Computed values

HfGa (I41/amd) / r2SCAN / average Bader volume of Hf: 16.1 Å^3 / average Bader volume of Ga: 20.7 Å^3
Rb3Ac2USe6 (C2/m) / r²SCAN+rVV10 / E_f: -1.93 eV atom⁻¹
Na2FeH2F8 (C2/m) / r²SCAN+U / width of the fully spin-polarized energy window below the VBM: 0.79 eV / absolute difference between majority- and minority-spin CBM energies: 1.63 eV
AcNpO4(OH)2 (P-1) / r²SCAN shifted to the HSE06 gap + SOC / refractive index (589 nm, 55° from c): 1.83 / n(589 nm) at 27° from the a axis: 2.06 / refractive index (589 nm, 54° from c): 2.10
Ba2RhIrGa6 (C2/m) / r2SCAN / bulk elastic modulus: 81 GPa
C12H9Br3N2Zn (P-1) / r²SCAN+rVV10 / effective electron mass at 14° to the b* axis: 2.7 m_e / effective mass of conduction electrons along a direction inclined 16° to the reciprocal lattice vector a*: 7.6 m_e / me* (6° from [001]): 12 m_e
YBi7Ti6O24 (P1) / r2SCAN / modulus of rigidity (G): 55.4 GPa / Young's modulus (Y): 138 GPa / Poisson ratio: 0.24 / crystal density: 7.58 g cm⁻³ / incompressibility K: 85.9 GPa / universal anisotropic index: 0.55
Nb4Co4Si7 (I4/mmm) / r2SCAN / C11: 427 GPa / C12: 147 GPa / C13: 117 GPa / C33: 432 GPa / C44: 127 GPa / C66: 143 GPa
BaRhAl11 (C2/m) / r2SCAN / Al–Al nearest-neighbor distance: 2.60 Å / first-neighbor distance r(Rh–Al): 2.60 Å / first-neighbor distance r(Ba–Al): 3.37 Å
Mg5RhCu (Cmcm) / r2SCAN / unscreened free-carrier plasma energy ħω_p: 5.48 eV / smallest principal value of unscreened ħω_p: 4.56 eV / lowest plasmon excitation energy: 11.56 eV / quasi-static Q_LSPR (−ε1/ε2) at 633 nm: 0.68 / percentage of solar radiation absorbed by an opaque slab: 28 % / visible light transmission (VLT) through a 10 nm film: 29 %
YRh2Ga3 (P6/mmm) / r2SCAN / E_f: -0.79 eV atom⁻¹
Au2AsTe (Cm) / r²SCAN+rVV10 / Re εr at 633 nm wavelength: 7.8 / imaginary dielectric function ε2(633 nm): 12